formula & space group & case & functional & remark & result \\
\hline
Lu2Si2O7 & P21/c & - & r²SCAN & doubtful & hole eff. mass (directional harmonic avg.) 1.889 m_e \\
C3NH5Br & P-1, No. 2 & - & rVV10 & doubtful & hole eff. mass (directional harmonic avg.) 3.702 m_e \\
UO2F2 & R-3m, No. 166 & nanosheet, 4L & r2SCAN+rVV10+SOC & - & hole eff. mass (directional harmonic avg.) 3.861 m_e \\
MgHgS2 & Pmc21 & - & r²SCAN & - & hole eff. mass (directional harmonic avg.) 0.567 m_e \\
HfSnGe2O8 & Cmmm, No. 65 & - & vdW-DF3-opt2 & - & hole eff. mass (directional harmonic avg.) 1.542 m_e \\
Na5AuBr3Cl & Cm, No. 8 & - & r²SCAN & - & hole eff. mass (directional harmonic avg.) 1.355 m_e; mixing enthalpy with respect to C2/m Na5AuCl4 and C2/m Na5AuBr4 2.675 meV atom⁻¹ \\
Ga6Se5S & Cm & - & GLLB-SC & - & hole eff. mass (directional harmonic avg.) 0.368 m_e \\
Ag2AlBO4 & I-4, No. 82 & - & LDA & doubtful & hole eff. mass (directional harmonic avg.) 4.007 m_e \\
BaSrMgAs2 & Cmc21 & - & GGA-PBEsol & - & hole eff. mass (directional harmonic avg.) 0.340 m_e; arithmetic mean of the Voigt and Reuss shear moduli 25.04 GPa; Young's modulus (Voigt–Reuss–Hill average) 62.16 GPa; VRH Poisson's ratio 0.241; polycrystalline P-wave velocity 4.050 km/s \\
Cs2Na2Tl2BiSb & Pm, No. 6 & - & GGA-PBEsol & doubtful: the gap is so narrow that the bands may be inverted & hole eff. mass (directional harmonic avg.) 0.361 m_e \\
In2AsPS6 & Imm2 & - & LDA & - & hole eff. mass (directional harmonic avg.) 0.942 m_e \\
LiLuTe2 & R-3m, No. 166 & - & mBEEF & - & hole eff. mass (directional harmonic avg.) 0.395 m_e \\